Computed values

Compound	Symmetry	Method	Result
tetragonal ScPd$_8$	I4/mmm	DFT-r2SCAN	nearest neighbours (Pd–Pd) 2.78 Å; nearest neighbours (Sc–Pd) 2.78 Å
hexagonal Ta$_3$TeI$_7$	P6$_3$mc	r2SCAN+rVV10	nearest neighbours (Ta–Te) 2.71 Å; nearest neighbours (Ta–I) 2.74 Å
Sr2Cu2In	C2/c	DFT-r2SCAN	nearest neighbours (Cu–Cu) 2.52 Å; nearest neighbours (Cu–In) 2.81 Å; nearest neighbours (Sr–Cu) 3.22 Å
ScPt3Zn2	P4/mmm	DFT-r2SCAN	nearest neighbours (Pt–Zn) 2.65 Å; nearest neighbours (Sc–Pt) 2.83 Å
Sr3Pt2Sb4	C2/m	r2SCAN+rVV10	nearest neighbours (Pt–Sb) 2.64 Å; nearest neighbours (Sr–Sb) 3.39 Å
tetragonal FrLaNb$_2$O$_7$	P4/mmm	DFT-r2SCAN	nearest neighbours (Nb–O) 1.77 Å; nearest neighbours (La–O) 2.69 Å; nearest neighbours (Fr–O) 3.25 Å
Nb5S8	P312	r2SCAN+rVV10	nearest neighbours (Nb–S) 2.46 Å
orthorhombic IrZnIn	Pmmm	DFT-r2SCAN	nearest neighbours (Ir–Zn) 2.58 Å; nearest neighbours (Ir–In) 2.72 Å
tetragonal VCrFe	P4/nmm	DFT-r2SCAN	nearest neighbours (V–Fe) 2.50 Å; nearest neighbours (Cr–Cr) 2.54 Å
Ho5Ni2Bi	I4/mcm	DFT-r2SCAN	nearest neighbours (Ho–Ni) 2.83 Å; nearest neighbours (Ho–Bi) 3.27 Å
trigonal KLi$_2$CeSb$_2$	P$\bar{3}$m1	r2SCAN+rVV10	nearest neighbours (Li–Sb) 2.75 Å; nearest neighbours (Ce–Sb) 3.30 Å; nearest neighbours (K–Li) 3.55 Å
Ba3WO6	P-1	DFT-r2SCAN	nearest neighbours (W–O) 1.88 Å; nearest neighbours (Ba–O) 2.58 Å
BaNi5Ge2	Immm	DFT-r2SCAN	nearest neighbours (Ni–Ge) 2.30 Å; nearest neighbours (Ba–Ge) 3.20 Å
orthorhombic Ag$_2$SbTe$_3$	Immm	r2SCAN+rVV10	nearest neighbours (Ag–Te) 2.93 Å; nearest neighbours (Sb–Te) 2.97 Å
tetragonal Cs$_4$Cd$_3$F$_{10}$	I4/mmm	DFT-r2SCAN	nearest neighbours (Cd–F) 2.21 Å; nearest neighbours (Cs–F) 2.98 Å
Y2Ti3Ge4	P21/c	DFT-r2SCAN	nearest neighbours (Ti–Ge) 2.59 Å; nearest neighbours (Y–Ge) 2.86 Å